Calculated properties

Formula; System; Theory; Remark; log10 k (Eyring, per bond, k in s⁻¹, 80 °C, 1 M etchant)
breaking of the Si-N bond in a cluster model of SiCN, Si(NH2)3-N(CH3)SiH3, on reaction with HF2⁻ in the aqueous phase; 1 M etchant, 3 more waters treated explicitly, associative channel; LC-ωPBE-D3(BJ)/SMD//B3LYP-D4; "this method missed its lab check; the change with temperature is unreliable; probably overstates the barrier, as another protonated group would leave first; ωB97M-V's Si-N barriers are far below those from measured etch rates"; 4.0